Relaxed structures from a DFT study of SiMe3(NMe2) adsorbed on bare amorphous HfO2

They can include metastable forms and reference structures, such as a clean host or a free molecule. Learned potentials proposed many of the starting structures, and made any amorphous part.

A slab (C5H21Hf28NO59Si), relaxed in r2SCAN+rVV10 with the first 49 atoms held:
115
Lattice="11.0452 0 0 -0.3012 10.8186 0 0 0 32" pbc="T T F"
H 3.936 6.808 5
O 4.146 7.473 5.655
H 0.503 1.544 6.021
H 2.618 3.776 6.006
O 1.034 0.885 6.479
O 1.971 3.436 6.627
H 6.892 8.544 6.691
O 1.544 9.102 6.869
O 9.528 8.735 7.066
Hf 3.057 7.979 7.209
H 4.377 10.627 7.22
O 2.018 6.307 7.3
O 4.565 9.685 7.311
O 6.901 8.257 7.61
Hf -0.088 9.996 7.559
O 10.165 4.413 7.75
Hf 2.333 1.742 7.914
O 4.261 1.958 7.916
Hf 1.026 4.792 7.981
H 6.879 6.044 7.958
O 9.872 0.572 8.287
O 6.962 5.309 8.578
O 7.571 2.533 8.751
Hf 8.725 8.243 8.782
O 1.72 0.124 8.932
Hf 5.617 9.168 9.042
O 1.548 3.061 9.13
Hf 8.717 4.309 9.109
O 3.958 7.954 9.117
Hf 5.618 2.347 9.356
O 9.403 6.454 9.389
O 10.53 9.066 9.431
O 5.564 0.263 9.567
Hf 8.797 1.012 9.78
O 7.66 9.826 9.836
O 0.983 5.385 9.872
O 5.046 4.194 9.951
O 6.887 7.56 9.973
O 9.74 2.813 10.215
Hf 6.206 5.764 10.69
O 1.466 8.172 10.661
Hf 0.733 10.249 10.7
Hf -0.152 6.857 10.828
Hf 0.517 3.438 10.92
O 7.726 4.499 10.956
O 4.279 2.079 11.061
O 6.846 1.814 11.203
Hf 3.387 7.977 11.179
O 5.192 9.052 11.168
O 9.946 0.186 11.288
O 4.157 6.132 11.325
O 0.994 1.498 11.375
O 2.824 10.181 11.511
Hf 5.119 0.285 11.629
O 10.3 5.058 11.601
Hf 3.988 3.961 11.727
Hf 7.381 8.725 11.747
O 9.421 8.085 11.841
O 2.017 4.144 12.159
O 6.757 6.896 12.411
Hf 7.436 3.1 12.634
O 5.744 4.433 12.626
O 6.672 10.447 12.57
O 0.473 9.936 12.754
Hf 10.747 1.043 13.027
O 0.489 6.821 12.956
O -0.075 3.135 13.169
O 3.046 8.126 13.299
O 8.752 1.664 13.407
O 4.455 0.281 13.498
O 3.786 2.916 13.548
Hf 10.348 5.136 13.586
O 8.365 4.709 13.697
Hf 10.25 8.576 13.787
O 7.912 8.669 13.94
Hf 2.323 10.148 13.867
Hf 1.909 3.308 14.021
O 1.529 1.282 14.119
O 6.296 2.487 14.189
Hf 7.546 6.532 14.196
Hf 7.634 10.782 14.268
O 3.389 5.288 14.402
O 9.667 10.45 14.445
Hf 1.994 6.805 14.459
O 9.55 6.785 14.637
Hf 5.077 4.176 14.743
O 0.879 4.941 14.849
O 0.978 8.576 14.876
Hf 4.907 1.095 15.289
O 6.226 5.74 15.348
O 6.612 0.143 15.682
O 3.097 10.652 15.653
O 4.487 2.888 16.121
H 4.34 7.169 16.133
H 3.44 8.685 16.468
H 3.33 5.004 16.749
H 10.195 6.661 16.792
N 2.337 6.888 16.807
C 3.615 7.658 16.795
H 0.021 9.675 16.95
H 1.707 10.013 17.27
H 1.7 4.952 17.406
C 2.617 5.538 17.369
C 0.83 9.49 17.657
C 10.581 6.695 17.811
H 4.067 7.68 17.793
Si 1.112 7.676 17.935
H 10.685 5.671 18.174
H 3.041 5.617 18.372
H 9.827 7.184 18.436
H 0.559 9.932 18.621
C 1.792 7.498 19.675
H 2.779 7.95 19.796
H 1.843 6.468 20.031
H 1.117 8.038 20.344

A slab (C5H21Hf28NO59Si), relaxed in r2SCAN+rVV10 with the first 49 atoms held:
115
Lattice="11.0452 0 0 -0.3012 10.8186 0 0 0 32" pbc="T T F"
H 3.936 6.808 5
O 4.146 7.473 5.655
H 0.503 1.544 6.021
H 2.618 3.776 6.006
O 1.034 0.885 6.479
O 1.971 3.436 6.627
H 6.892 8.544 6.691
O 1.544 9.102 6.869
O 9.528 8.735 7.066
Hf 3.057 7.979 7.209
H 4.377 10.627 7.22
O 2.018 6.307 7.3
O 4.565 9.685 7.311
O 6.901 8.257 7.61
Hf -0.088 9.996 7.559
O 10.165 4.413 7.75
Hf 2.333 1.742 7.914
O 4.261 1.958 7.916
Hf 1.026 4.792 7.981
H 6.879 6.044 7.958
O 9.872 0.572 8.287
O 6.962 5.309 8.578
O 7.571 2.533 8.751
Hf 8.725 8.243 8.782
O 1.72 0.124 8.932
Hf 5.617 9.168 9.042
O 1.548 3.061 9.13
Hf 8.717 4.309 9.109
O 3.958 7.954 9.117
Hf 5.618 2.347 9.356
O 9.403 6.454 9.389
O 10.53 9.066 9.431
O 5.564 0.263 9.567
Hf 8.797 1.012 9.78
O 7.66 9.826 9.836
O 0.983 5.385 9.872
O 5.046 4.194 9.951
O 6.887 7.56 9.973
O 9.74 2.813 10.215
Hf 6.206 5.764 10.69
O 1.466 8.172 10.661
Hf 0.733 10.249 10.7
Hf -0.152 6.857 10.828
Hf 0.517 3.438 10.92
O 7.726 4.499 10.956
O 4.279 2.079 11.061
O 6.846 1.814 11.203
Hf 3.387 7.977 11.179
O 5.192 9.052 11.168
O 9.942 0.182 11.285
O 4.156 6.132 11.323
O 0.993 1.494 11.373
O 2.823 10.181 11.505
Hf 5.121 0.283 11.627
O 10.301 5.062 11.596
Hf 3.993 3.961 11.728
Hf 7.383 8.72 11.75
O 9.423 8.079 11.853
O 2.021 4.141 12.155
O 6.759 6.894 12.417
Hf 7.431 3.102 12.637
O 5.741 4.438 12.628
O 6.675 10.441 12.573
O 0.468 9.93 12.755
Hf 10.731 1.035 13.019
O 0.496 6.823 12.964
O -0.088 3.13 13.145
O 3.041 8.129 13.303
O 8.742 1.658 13.411
O 4.46 0.278 13.492
O 3.782 2.925 13.564
Hf 10.348 5.136 13.577
O 8.371 4.709 13.689
Hf 10.255 8.575 13.803
Hf 2.322 10.152 13.871
Hf 1.894 3.282 14.004
O 7.913 8.664 13.952
O 1.508 1.277 14.111
O 6.29 2.501 14.188
Hf 7.558 6.53 14.204
Hf 7.628 10.776 14.275
O 3.412 5.335 14.428
O 9.664 10.449 14.447
Hf 1.996 6.8 14.465
O 9.561 6.778 14.655
Hf 5.073 4.197 14.76
O 0.885 4.914 14.819
O 0.989 8.587 14.897
Hf 4.902 1.121 15.278
O 6.271 5.711 15.372
H 4.328 8.375 15.613
O 3.075 10.706 15.636
O 6.604 0.162 15.684
O 4.498 2.905 16.135
C 4.509 8.207 16.678
H 2.164 4.546 16.787
H 5.135 7.316 16.773
H 0.092 5.813 16.935
N 2.029 6.663 16.884
H 0.125 7.586 17.001
H 5.087 9.068 17.023
H 3.694 5.358 17.144
H 1.289 9.744 17.087
C 2.62 5.373 17.326
C 0.615 6.678 17.343
Si 2.972 8.011 17.702
C 1.841 9.455 17.979
H 2.438 10.319 18.278
H 2.449 5.219 18.395
H 0.564 6.63 18.437
H 1.145 9.224 18.79
H 4.236 6.625 19.383
C 3.498 7.428 19.403
H 3.953 8.281 19.915
H 2.655 7.105 20.019

A slab (C5H21Hf28NO59Si), relaxed in r2SCAN+rVV10 with the first 49 atoms held:
115
Lattice="11.0452 0 0 -0.3012 10.8186 0 0 0 32" pbc="T T F"
H 3.936 6.808 5
O 4.146 7.473 5.655
H 0.503 1.544 6.021
H 2.618 3.776 6.006
O 1.034 0.885 6.479
O 1.971 3.436 6.627
H 6.892 8.544 6.691
O 1.544 9.102 6.869
O 9.528 8.735 7.066
Hf 3.057 7.979 7.209
H 4.377 10.627 7.22
O 2.018 6.307 7.3
O 4.565 9.685 7.311
O 6.901 8.257 7.61
Hf -0.088 9.996 7.559
O 10.165 4.413 7.75
Hf 2.333 1.742 7.914
O 4.261 1.958 7.916
Hf 1.026 4.792 7.981
H 6.879 6.044 7.958
O 9.872 0.572 8.287
O 6.962 5.309 8.578
O 7.571 2.533 8.751
Hf 8.725 8.243 8.782
O 1.72 0.124 8.932
Hf 5.617 9.168 9.042
O 1.548 3.061 9.13
Hf 8.717 4.309 9.109
O 3.958 7.954 9.117
Hf 5.618 2.347 9.356
O 9.403 6.454 9.389
O 10.53 9.066 9.431
O 5.564 0.263 9.567
Hf 8.797 1.012 9.78
O 7.66 9.826 9.836
O 0.983 5.385 9.872
O 5.046 4.194 9.951
O 6.887 7.56 9.973
O 9.74 2.813 10.215
Hf 6.206 5.764 10.69
O 1.466 8.172 10.661
Hf 0.733 10.249 10.7
Hf -0.152 6.857 10.828
Hf 0.517 3.438 10.92
O 7.726 4.499 10.956
O 4.279 2.079 11.061
O 6.846 1.814 11.203
Hf 3.387 7.977 11.179
O 5.192 9.052 11.168
O 9.952 0.189 11.286
O 4.154 6.128 11.331
O 0.998 1.502 11.377
O 2.828 10.176 11.51
Hf 5.113 0.283 11.632
O 10.291 5.053 11.582
Hf 3.985 3.954 11.731
Hf 7.376 8.726 11.745
O 9.412 8.086 11.834
O 2.016 4.148 12.171
O 6.75 6.896 12.411
Hf 7.436 3.094 12.63
O 5.736 4.426 12.634
O 6.67 10.452 12.565
O 0.477 9.941 12.756
O 0.475 6.836 12.934
Hf 10.758 1.049 13.029
O -0.075 3.146 13.183
O 3.049 8.109 13.306
O 8.763 1.672 13.399
O 4.452 0.27 13.508
O 3.777 2.915 13.568
Hf 10.324 5.147 13.559
O 8.349 4.713 13.696
Hf 10.241 8.579 13.779
O 7.906 8.676 13.933
Hf 2.321 10.146 13.887
O 1.535 1.289 14.127
Hf 1.904 3.332 14.052
O 6.296 2.449 14.168
Hf 7.536 6.538 14.198
Hf 7.637 10.792 14.258
O 9.665 10.455 14.438
O 3.352 5.235 14.486
Hf 1.979 6.797 14.453
O 9.539 6.791 14.637
Hf 5.087 4.154 14.748
O 0.843 4.999 14.81
O 0.965 8.563 14.867
Hf 4.924 1.061 15.307
O 6.227 5.727 15.345
O 6.628 0.119 15.69
O 3.102 10.623 15.671
O 4.594 2.862 16.157
H 4.282 7.264 16.344
H 0.856 3.352 16.633
H 2.654 3.597 16.68
H 10.271 6.196 16.792
N 2.256 6.786 16.854
H 4.049 5.633 16.981
H 2.397 8.915 16.964
C 3.726 6.669 17.073
C 1.704 3.724 17.214
H 0.788 8.277 17.272
C 1.846 8.103 17.441
Si 1.385 5.48 17.796
C 10.617 5.89 17.781
H 1.799 3.068 18.085
H 10.044 5.006 18.075
H 3.99 7.027 18.072
H 10.376 6.687 18.488
H 2.061 8.115 18.514
C 2.041 5.536 19.549
H 3.078 5.199 19.607
H 1.971 6.514 20.026
H 1.446 4.841 20.148

A slab (C5H21Hf28NO59Si), relaxed in r2SCAN+rVV10 with the first 49 atoms held:
115
Lattice="11.0452 0 0 -0.3012 10.8186 0 0 0 32" pbc="T T F"
H 3.936 6.808 5
O 4.146 7.473 5.655
H 0.503 1.544 6.021
H 2.618 3.776 6.006
O 1.034 0.885 6.479
O 1.971 3.436 6.627
H 6.892 8.544 6.691
O 1.544 9.102 6.869
O 9.528 8.735 7.066
Hf 3.057 7.979 7.209
H 4.377 10.627 7.22
O 2.018 6.307 7.3
O 4.565 9.685 7.311
O 6.901 8.257 7.61
Hf -0.088 9.996 7.559
O 10.165 4.413 7.75
Hf 2.333 1.742 7.914
O 4.261 1.958 7.916
Hf 1.026 4.792 7.981
H 6.879 6.044 7.958
O 9.872 0.572 8.287
O 6.962 5.309 8.578
O 7.571 2.533 8.751
Hf 8.725 8.243 8.782
O 1.72 0.124 8.932
Hf 5.617 9.168 9.042
O 1.548 3.061 9.13
Hf 8.717 4.309 9.109
O 3.958 7.954 9.117
Hf 5.618 2.347 9.356
O 9.403 6.454 9.389
O 10.53 9.066 9.431
O 5.564 0.263 9.567
Hf 8.797 1.012 9.78
O 7.66 9.826 9.836
O 0.983 5.385 9.872
O 5.046 4.194 9.951
O 6.887 7.56 9.973
O 9.74 2.813 10.215
Hf 6.206 5.764 10.69
O 1.466 8.172 10.661
Hf 0.733 10.249 10.7
Hf -0.152 6.857 10.828
Hf 0.517 3.438 10.92
O 7.726 4.499 10.956
O 4.279 2.079 11.061
O 6.846 1.814 11.203
Hf 3.387 7.977 11.179
O 5.192 9.052 11.168
O 9.971 0.187 11.281
O 4.148 6.136 11.329
O 1.011 1.501 11.384
O 10.3 5.05 11.601
O 2.827 10.201 11.556
Hf 5.124 0.302 11.672
Hf 3.972 3.969 11.713
Hf 7.379 8.717 11.747
O 9.421 8.078 11.837
O 1.999 4.179 12.17
O 6.747 6.893 12.415
O 5.731 4.428 12.627
O 6.673 10.444 12.562
Hf 7.413 3.094 12.656
O 0.477 9.912 12.749
O 0.5 6.813 12.922
Hf 10.77 1.047 13.03
O -0.052 3.131 13.201
O 3.04 8.115 13.246
O 8.776 1.671 13.382
O 3.775 2.954 13.498
O 4.462 0.29 13.585
Hf 10.342 5.125 13.588
O 8.363 4.694 13.693
Hf 10.234 8.556 13.797
Hf 2.316 10.161 13.791
O 7.925 8.665 13.93
Hf 1.931 3.338 14.045
O 1.573 1.265 14.126
O 6.306 2.465 14.231
Hf 7.533 6.507 14.201
Hf 7.672 10.786 14.24
Hf 2 6.81 14.365
O 9.694 10.448 14.432
O 3.352 5.254 14.488
O 9.542 6.768 14.629
Hf 5.059 4.119 14.756
O 0.874 4.983 14.853
O 0.96 8.501 14.882
O 6.223 5.688 15.337
Hf 4.941 0.967 15.499
H 3.681 7.99 15.604
O 3.084 10.389 15.65
O 6.722 0.113 15.691
O 4.409 2.809 16.086
C 3.321 7.925 16.64
H 2.336 7.433 16.737
H 1.195 0.164 16.842
H 4.027 7.298 17.184
Si 2.984 9.674 17.44
H 0.546 9.381 17.471
C 1.194 10.253 17.596
N 4.589 0.208 17.693
H 5.919 9.69 17.889
H 3.104 1.69 18.034
H 6.567 0.533 18.365
C 5.507 10.566 18.388
C 3.987 1.282 18.521
H 4.704 2.096 18.647
H 0.995 10.656 18.591
C 3.114 8.915 19.218
H 2.302 8.185 19.314
H 4.042 8.372 19.417
H 5.291 10.319 19.43
H 3.709 0.899 19.508
H 2.974 9.634 20.031
